First-principles data

Formula & System & Functional & Remark & ¹⁷O C_Q [MHz] \\
\hline
a-InGaZnO4 (cooling rate 270 K/ps) & O atom (bonded to 2 In and 1 Ga at 1.83 to 2.13 Å), non-defective cell, melt-quench realization 1 & HSE06 on r2SCAN geometries & such values missed their lab check; a learned potential made the glass; the sign means little, as η is near 1 & 4.84 \\